Computed values

[DD-RSH-CAM] zinc blende GaP (F-43m), Ge atom occupying a Ga lattice site: distance between Ge and its nearest neighbor P in the +1 charge state = 2.34 angstrom, Ge dopant offset from the lattice site at q = +1 = 0.01 angstrom, distance between Ge and its nearest neighbor P in the 0 charge state = 2.38 angstrom, Ge dopant offset from the lattice site at q = 0 = 0.11 angstrom, distance between Ge and its nearest neighbor P in the -1 charge state = 2.41 angstrom, Ge dopant offset from the lattice site at q = -1 = 0.55 angstrom